oxygen on a monolayer of Pt on Os on Pd(111) at +3.5% strain was studied in BEEF-vdW (Quantum ESPRESSO, free layers: 2, layers: 4), where its O adsorption energy at 1/4 ML coverage equals -0.922 eV, its adsorption energy of oxygen on increasing the coverage from 1/4 to 1/2 ML equals -0.566 eV, its oxygen adsorption energy for the coverage step from 1/2 to 1 ML equals 0.198 eV and its perpendicular O–substrate stretch at θ = 1/4 ML equals 404 cm^-1.
oxygen on a monolayer of Zn on Re(0001) was studied in PET-MAD (a learned potential), where its O adsorption energy at 1/4 ML coverage equals -3.18 eV, its adsorption energy of oxygen on increasing the coverage from 1/4 to 1/2 ML equals -3.03 eV, its oxygen adsorption energy for the coverage step from 1/2 to 1 ML equals -0.85 eV and its perpendicular O–substrate stretch at θ = 1/4 ML equals 377 cm^-1.
Within PET-MAD (a learned potential, unrelaxed), the tin dopant replacing silicon at film site 10, next to 8 Ti and 1 Si atoms, in sample 3 of an amorphous Ti₀.₆₂Si₀.₃₈ contact to silicon is found to have an energy of segregation from the bulk of -0.351 eV.
indium replacing silicon at site 2 (surrounded by 3 Co and 4 Si) in atomic plane 1 of sample 1 of an amorphous Co₀.₅₀Si₀.₅₀ contact on silicon was studied in r2SCAN, where its extra volume due to the impurity atom equals 5.05 Å3, its energy left over after taking out the dopant atom equals 0.00017 eV and its unsigned residual change in volume following dopant removal equals 0.12 Å3.
Si hopping along Si⁰-Ge(for Si³⁺)-CH2(for O) at a Si(110)/SiO2 interface, model G (entry 7: Si-Si 2.42 Å, Si-O-Si 128°) at +4.0% strain was studied in PET-MAD (a learned potential), where its formation energy with the atom's chemical potential taken in crystalline Si equals 2.27 eV and its reaction energy of the hop equals 0.00403 eV.
H migration along O–Sc–O (Sc substituting for Si⁴⁺) in amorphous SiO₂ under +5.0% strain (model A, site 12, Si–O–Si angles 123° and 154°) was studied in HSE06 (CP2K, on relaxed structures, test path: True), where its reaction energy of the hop equals 0.582 eV and its migration energy barrier equals 0.851 eV.
Within PET-MAD (a learned potential), As hopping along Si⁰-Si²⁺-O at a Si(111)/SiO2 interface, model A (entry 8: Si-Si 2.41 Å, Si-O-Si 130°) at -7.0% strain is found to have a formation energy with the atom's chemical potential taken in crystalline Si of 3.80 eV and a reaction energy of the hop of 0.499 eV.
Within r²SCAN (VASP, unrelaxed, spin orbit: False), an amorphous Ti₀.₅₀Si₀.₅₀ contact on Si (wide sample 5) with In in place of the Si atom at site 1 in the film (adjacent to 3 Ti and 3 Si) is found to have an energy of segregation from the bulk of -0.713 eV and an electron barrier height shift of 0.0179 eV.
a Σ5(210) grain boundary in Cu, second form, with C in hole 1 and O in hole 2 was studied in PET-MAD (a learned potential), where its average segregation energy per defect equals -0.772 eV, its grain boundary energy (GBE) equals 0.192 J/m² and its excess volume Vex equals 0.641 Å.
Within CCSD(T) at the basis limit, the decomposition of (H₃C)₃Si–OCF by loss of CO is found to have an activation energy Ea of 0.670 eV and a reaction energy ΔE of -2.323 eV.
Within a tunnelling model on HSE06 (VASP, unrelaxed), wide sample 1 of the Si₀.₅Ge₀.₅/amorphous Ti₀.₅₀(Si,Ge)0.50 interface with Ga in place of Si at site 1 of layer 3 (surrounded by 2 Ge and 2 Si) is found to have a log10 of the specific contact resistance in Ω cm² of -9.21.
In for Si in plane 2 (site 4, with 4 Si as neighbours) at a contact of amorphous Mo0.33Si0.67 on Si, sample 2 was studied in a tunnelling model on r²SCAN (VASP, relaxed), where its log10 of the specific contact resistance in Ω cm² equals -9.04.